DFT results

Na2SeS4 (space group C2/c) | HSE06+D3 | V/N: 21.6 A^3/atom